RPBE gives the Σ3 (112)[1-10] symmetric tilt CSL boundary in CsCl-type RuAl with Ru substituted by Ni (Γ = 1/0.87 atoms/nm²) (remark: not checked against measurements) a segregation energy at the most stable site, relative to a substitutional site in bulk RuAl (negative = favorable segregation) of -0.01 eV.